gaseous Te(NH2)(OtBu) (name: amido(tert-butoxo)tellurium) was studied in G0W0@ωB97X-D3(BJ)//ωB97X-D3(BJ) (remark: not checked against measurements), where its binding energy of occupied level 2 (counted from the highest, with levels of like energy grouped) equals 9.9 eV, its binding energy of occupied level 3 (counted from the highest, with levels of like energy grouped) equals 10.3 eV, its binding energy of occupied level 4 (counted from the highest, with levels of like energy grouped) equals 11.2 eV, its binding energy of occupied level 5 (counted from the highest, with levels of like energy grouped) equals 12.3 eV, its binding energy of occupied level 6 (counted from the highest, with levels of like energy grouped) equals 12.6 eV and its binding energy of occupied level 7 (counted from the highest, with levels of like energy grouped) equals 13.2 eV. the ligand exchange reaction [TiO(C2H4O2)(H2O)4]²⁺ + C2H4O2 → [TiO(C2H4O2)2(H2O)3]²⁺ + H2O in water (ligand, in any protonation state: acetate) was studied in LC-ωPBE-D3(BJ)/SMD//B3LYP-D4 with no outer waters (remark: not checked against measurements, and ωB97M-V/SMD's mean absolute error on binding constants is 9.3 log units), where its log10 of the equilibrium constant at 25 °C equals -3.0. Within r²SCAN, P on N's site next to a vacancy of Ga in wurtzite GaN [P63mc] (net spin 1 μB at charge 0 and 0 μB at charge -1) (remark: the same atoms are lower as another defect; it has rearranged away from the named sites; one charge would lose its carrier to a band; the carrier changes its orbital on the way; a real capture probably passes through an excited state; one vibration describes it poorly; such barriers missed their lab check, and real ones can be far lower) is found to have a classical capture barrier from the configuration-coordinate curves (electron capture at charge 0) of 1.80 eV and a classical capture barrier from the configuration-coordinate curves (hole capture at charge -1) of 0.64 eV. La+P co-substituted Hf0.5Zr0.5O2 with the tetragonal P42/nmc structure (cation-site fractions: 3.12% La, 3.12% P) (stress-free, one quasi-random Hf15Zr15LaPO64 cell) was studied in r2SCAN+rVV10 (remark: this method missed its lab check; the tetragonal cell is distorted, and is tetragonal only on average; linear only in small fields), where its mean static permittivity (at fixed strain) equals 42.5, its lowest principal static permittivity (at fixed strain) equals 22.1, its middle principal static permittivity (at fixed strain) equals 47.7 and its highest principal static permittivity (at fixed strain) equals 57.5. Within r2SCAN+rVV10, the reaction O-Sn(OMe)3* + NH3 → O-Sn(NH2)(OMe)2* + MeOH (co-reactant's ligand exchange; following O-H* + Sn(OMe)4 → O-Sn(OMe)3* + MeOH; the grafted Sn is bonded to one O and one OH of the surface) on (101) face of α-cristobalite (SiO2) bearing 4.9 single silanols (≡Si–OH) per square nanometre (1.63 nm² cell) is found to have a zero-point correction to the activation barrier (from the adsorbed state) of -0.13 eV, a zero-point correction to the transition-state energy (relative to the separated reactants) of 0.01 eV, a zero-point correction to the adsorption energy before reaction of 0.13 eV and a zero-point correction to the reaction energy (from the separated reactants to the separated products) of 0.02 eV. Within HSE06 on r2SCAN geometries, an O atom (bonded to 1 In, 2 Ga and 1 Zn; 3.87 Å from the defect) at an O vacancy with one H 2.4 Å away (charge -1; as H on metal; the missing O was bonded to 3 Ga; the metals nearest to the vacant site are Ga at 1.4 Å, Zn at 2.0 Å, Ga at 2.3 Å, Zn at 3.0 Å and Ga at 3.2 Å) in a-In–Ga–Zn–O with cation ratio In:Ga:Zn = 1:2:1 (remark: such values missed their lab check; a learned potential made the glass; metals trap two of the electrons, and in HSE06 such forms are almost never as stable as charge +1) is found to have a quadrupole coupling C_Q of ¹⁷O of 2.62 MHz. An ordered monolayer of the amine C18H39N (R-NH2 → RNH2*, R = octadecyl) on bare Ta(110) was studied in rev-vdW-DF2 (remark: not checked against measurements; a small difference, which magnifies errors), where its reaction energy per added molecule (on going from 3.72 to 4.35 per nm², negative if favourable) equals -1.3 eV and its reaction energy per added molecule (on going from 4.35 to 5.21 per nm², negative if favourable) equals -2.5 eV. Within rev-vdW-DF2, I atom on Rh(111) precovered with 2.5 N,N′-dimethylacetamidinate (Me-amd) groups per nm² (1.57 nm² cell, Me-amd: N,N'-dimethylacetamidinate) is found to have a shortest bond from adsorbate I to surface Rh of 2.70 Å. gaseous PbOCl (name: chlorooxolead) was studied in G0W0@ωB97X-D3(BJ)//ωB97X-D3(BJ) (remark: not checked against measurements), where its binding energy of occupied level 13 (counted from the highest, with levels of like energy grouped) equals 24.2 eV, its binding energy of occupied level 14 (counted from the highest, with levels of like energy grouped) equals 26.9 eV and its binding energy of occupied level 15 (counted from the highest, with levels of like energy grouped) equals 29.1 eV. Within r2SCAN ΔSCF on r2SCAN+rVV10 geometries, a C atom (bonded to 2 H and 2 C; one of 2 alike) of intact adsorbed tricarbonyl(1,3-cyclohexadiene)ruthenium on hydroxylated (-111) face of monoclinic-phase ZrO2 bearing 4.5 bridging OH groups per square nanometer (coverage 0.75 per nm²) (remark: its lab check passed, but had no case like this) is found to have a core-level C 1s binding energy (from the vacuum level of the adsorbate-free surface, calibrated to one measured line) of 290.19 eV. The reaction CH3* + H* → CH4(g) (recombinative desorption) at two bonded surface atoms (In-CH3 and N-H) on otherwise clean InN(11-20) surface (1.40 nm² cell) was studied in rev-vdW-DF2//r2SCAN+rVV10 (remark: r2SCAN+rVV10 missed its lab check on barriers; a higher saddle may lie on the way; the saddle covers only a later part of the step; the surface rearranged as it relaxed), where its activation barrier equals 1.58 eV. Within r²SCAN, a vacancy on the As sublattice at the Ga core of the vacancy-type Frank partial in GaAs [F-43m] (Burgers vector 1/3⟨111⟩, line along ⟨110⟩, fault plane (111), lowest core structure found, one defect per 16.0 Å of line) (remark: this method missed its lab check in Si; includes the potential of a charged line, which depends on the cell; may include the metastable core's own relaxation) is found to have a binding energy to the dislocation (positive if they attract, Fermi level at mid-gap, charge -1 at the core and +1 in the bulk) of 2.08 eV and a binding energy to the dislocation (positive if they attract, charge -1) of 2.26 eV.